## amorphous In-Ga-Zn-O (In:Ga:Zn = 3:1:1), O atom (bonded to 1 In and 2 Ga; 3.94 Å from the defect) at interstitial H (charge +1; as a hydroxyl; nearest metals Zn at 2.2 Å, In at 2.4 Å, In at 2.6 Å, Ga at 2.6 Å and In at 2.9 Å)
HSE06 on r2SCAN geometries results
remark: such values missed their lab check; a learned potential made the glass
¹⁷O C_Q: 5.87 MHz